First-principles data

According to HSE06 + a hydrogenic model with r2SCAN's band mass, interstitial Na in beta-Ga2O3 in C2/m (remark: a lower state may be missing; the host's gap may be too narrow; this method missed its lab check) has a (0/+1) thermodynamic transition level above the valence band edge of 4.19 eV and a (0/+1) thermodynamic transition level below the conduction band edge of 0.03 eV.

According to PBE0-D3(BJ)//ωB97X-D3(BJ), the gas-phase dissociative ionization e⁻ + AlMe(NEt2) → AlMe + NEt2⁺ (rearranged) + 2 e⁻ (remark: not checked against measurements) has a thermochemical onset at 0 K of 7.52 eV.

At the transition-state theory on optB88-vdW//r2SCAN+rVV10 (no better than guessing on published processes) level, the initial uptake of (2,4-dimethylpentadienyl)(ethylcyclopentadienyl)ruthenium after the inhibitor aniline (100 Pa; a full layer wherever it stays) on bare TiN(100) compared with a-Si<sub>3</sub>N<sub>4</sub> terminated by 4.3 NH<sub>2</sub> and 4.3 NH groups per nm² (gas-phase precursor at a pressure of 10 Pa) (remark: r2SCAN+rVV10 missed its lab check on sticking probabilities; first steps on ideal surfaces, not a film's selectivity; one patch of a glass that a learned potential made; the slab has a lower form; this approach missed its lab check on selectivity; uptake on Si3N4 may be too low; uptake on TiN(100) is rough) shows a lg of the uptake rate on TiN(100) relative to that on Si<sub>3</sub>N<sub>4</sub>, at 250 °C of -40.3 and a lg of the uptake rate on TiN(100) relative to that on Si<sub>3</sub>N<sub>4</sub>, at 350 °C of -34.8.

At the binary-encounter-Bethe (BEB) theory on Hartree-Fock orbitals with an ωB97M-V threshold level, gaseous NiCl2(C2H4) (name: dichloro(ethylene)nickel) (remark: not checked against measurements; Hartree-Fock's electronic state may differ from DFT's) shows a Maxwellian electron-impact ionization rate coefficient at T<sub>e</sub> = 2 eV of 2.3e-16 m³/s, a Maxwellian electron-impact ionization rate coefficient at T<sub>e</sub> = 3 eV of 2.3e-15 m³/s, a Maxwellian electron-impact ionization rate coefficient at T<sub>e</sub> = 5 eV of 1.6e-14 m³/s and a Maxwellian electron-impact ionization rate coefficient at T<sub>e</sub> = 10 eV of 9e-14 m³/s.